bare rutile TiO2(110), ordered monolayer of the carboxylic acid C12H24O2 (R-COOH → RCOO* + H*, R = undecyl, H* on a surface anion), 5.23 molecules per nm², 2 per cell | BEEF-vdW on rev-vdW-DF2 geometries (remark: this kind of calculation missed its lab check; sensitive to the slab's thickness; such changes were mostly too negative; not every molecule is bonded to the surface; protons moved, so the layer isn't quite the equation's product) | Φ_coated − Φ_uncoated (step in E_vac at zero band bending): -1.96 eV
H-terminated Si(100)-(2×1) (one H per dimer atom) after addition of 3.4 HCl per nm², recoil ejection of Cl from the surface, kick along the outward normal to the Cl atom, which has 1 Cl-Si bond to the surface and is outermost, 1.18 nm² cell at 0 K, one trajectory after a recoil of 4.685 eV, the departing fragment being the kicked atoms with any ligands that hung on them, less any that have broken away | r2SCAN molecular dynamics | E_kin,n of the outgoing fragment at 10.31 fs: 4.06 eV | E_kin,n of the outgoing fragment at 22.53 fs: 2.82 eV | E_kin,n of the outgoing fragment at 37.93 fs: 1.48 eV | E_kin,n of the outgoing fragment at 59.93 fs: 0.27 eV | E_kin,n of the outgoing fragment at 136.93 fs: 0.01 eV
cubic diamond (C), Sn_C–V_C complex, overall spin moment 2 μB when the defect charge is 0, 1 μB when it is -1 | HISS | ΔQ in the one-dimensional configuration coordinate diagram (0/-1): 0.18 amu^½ Å | largest atomic displacement between the 0 and -1 charge states: 0.01 Å
Rh in Fm3̄m, free-standing (111) slab, 3.08 nm thick,, 14 layers of atoms, upper face decorated with ordered oxygen adatoms (8 nm⁻²), J ∥ [12̄1], T = 300 K | PBEsol on rescaled r2SCAN geometries (remark: not checked against measurements; for the clean film: functionals differ widely on its moments) | ballistic conductance ratio G/G_clean (same crystallographic direction): 0.871
hydroxylated α-cristobalite SiO₂(101) (single silanols, 4.9 OH/nm²), Cl atom (bonded to W; one of 2 alike) of intact adsorbed WO2Cl2, surface coverage 0.61 nm⁻² | r2SCAN+rVV10 | Cl–W bond length: 2.26 Å | z coordinate relative to the highest non-hydrogen atom of the slab without adsorbate: 1.1 Å
cleavage of HCOOH* into COOH* and H* on the (101̄5) face of ruthenium predosed with 1.2 chd per square nanometre, 1.69 nm² cell, chd: 1,3-cyclohexadiene | harmonic transition-state theory on r2SCAN+rVV10//rev-vdW-DF2 (remark: the same calculation in rev-vdW-DF2 missed its lab check on clean surfaces' barriers; the saddle is mainly another motion than the bond's breaking) | 200 °C forward rate constant, log10(k/s⁻¹): 11.4 | 300 °C forward rate constant, log10(k/s⁻¹): 11.7 | 400 °C forward rate constant, log10(k/s⁻¹): 11.9 | log10 of the reverse rate coefficient in s⁻¹ per surface site at 300 °C, for unit coverages of the reacting species: 4.5
InGaZnO₄ (indium gallium zinc oxide) in P2/m, Li_Zn–Mg_Zn complex, Ga and Zn ordered in rows, charge 0, spin 1/2, about C1 symmetry, nucleus: In with 6 O at 2.14 to 2.26 Å, 3.11 Å from the atom with the most spin | PBEsol on HSE06 geometries | ¹¹⁵In nuclear quadrupole coupling constant: 203 MHz | spin-up minus spin-down electron count in the atom's Voronoi cell: -0.002 electrons
monoclinic HfO₂, Al_Hf–In_Hf complex, charge -1, spin 1/2, about C1 symmetry, nucleus: In with 6 O at 2.09 to 2.37 Å, part of the defect, 2.66 Å from the atom with the most spin | HSE06 (remark: this charge is never the stable one; the isotropic part lacks core polarization) | smallest-magnitude principal component of the indium-115 hyperfine interaction: -42.2 MHz | principal ¹¹⁵In hyperfine coupling constant of intermediate magnitude: -52.3 MHz | largest-magnitude principal value of the ¹¹⁵In hyperfine tensor: -53.5 MHz